DFT results

compound, symmetry, case, theory, remark, result
initially clean bixbyite In2O3(111) after adsorption of 3.4 HBr/nm², -, 1.78 nm² supercell, r²SCAN+rVV10, from a provisional projection, average Br–In ICOHP of added Br bonded to 2 In -2.98 eV; mean bromine–indium bond order (ICOBI) for added bromine bound to 2 In 0.45
clean Ru(0001), -, "C atom (in CH3In; bonded to 3 H and In) of reacted InMe3 (split into CH3In (on Ru) and 2 × CH3 (on Ru)), surface coverage 0.99 nm⁻²", r²SCAN ΔSCF on r²SCAN+rVV10 geometries, "not checked against measurements; other products may be lower; the hole is probably overscreened in this small cell; a charge-transfer final state, so the main line may lie higher", "C 1s core-level shift (CLS) referenced to C with 3 H and one In as bonded neighbors in the free TMIn molecule, corrected by adding the work function of the adsorbate-free surface -0.60 eV; final-state (screening) part of the C 1s shift (relative to C bonded to 3 H and In in gaseous InMe3, after adding the adsorbate-free surface's work function) -2.02 eV"
ruthenium aluminide, #221, "vacancy-mediated migration of Mg, Al-site substitutional–vacancy pair, vacancy also on the Al site", r2SCAN, this method missed its lab check; a structure wasn't relaxed in its final electronic state; an upper bound; the vacancy wasn't relaxed in its final electronic state, activation energy of diffusion at a fixed vacancy concentration 3.27 eV
"t-Hf0.5Zr0.5O2 (100) slab in vacuum (P42/nmc, 6 cation layers)", -, "orientation given in the axes of a 3.6 × 3.6 × 5.2 Å cell, Hf planes alternating with Zr planes, both faces clean", r²SCAN+rVV10, "not checked against measurements; the film left that phase as it relaxed, and what it became depends on the search", "average net cation charge from Bader analysis in cation layer 1 from the surface, mean of both surfaces 2.61 e; average net cation charge from Bader analysis in cation layer 2 from the surface, mean of both surfaces 2.64 e; average net cation charge from Bader analysis in cation layer 3 from the surface, mean of both surfaces 2.65 e"
ordered Mg0.125Zn0.875Se, #216, "substitutional La impurity at the Mg site, chemically ordered alloy, elemental reservoirs (Δμi = 0 for all species)", rev-vdW-DF2 with HSE06 band edges, not checked against measurements, formation energy with the Fermi level at midgap -0.16 eV; ground-state defect charge for EF − EV = Eg/2 1 e
a-In–Ga–Zn–O with cation ratio In:Ga:Zn = 1:2:1, -, "Zn atom (neighbours O at 1.90 and 1.90 Å; H at 1.61 Å; nearest metal Zn at 2.89 Å; 1.61 Å from the defect) at an O vacancy holding two H (charge 0; as two H on metals; the missing O was bonded to 1 Ga and 3 Zn; nearest metals Zn at 1.7 Å, Zn at 1.9 Å, Zn at 1.9 Å, Ga at 2.4 Å and In at 3.5 Å)", r2SCAN, not checked against measurements; a learned potential made the glass; includes a lasting rearrangement of the glass; with the core hole its sign may differ, initial-state Zn 1s core-level binding energy shift relative to the Zn average in the defect-free film 0.96 eV; initial-state ΔBE(Zn 1s) vs. the same atom without the defect 0.98 eV
"Ba- and W-codoped o-ZrO2 (Pca2₁), Ba at 6.25% and W at 6.25% of the cation sublattice", -, "relaxed lattice parameters and positions (zero stress), one Zr28Ba2W2O64 SQS, no configurational averaging", HSE06, not checked against measurements; the polar phase is strongly distorted, a-axis lattice parameter 5.352 Å; b lattice parameter 5.115 Å; cell length c 5.144 Å
the gas-phase dissociation SeOBr → SeBr + O, -, -, r²SCAN-D4//ωB97X-D3(BJ), not checked against measurements, D_0 4.12 eV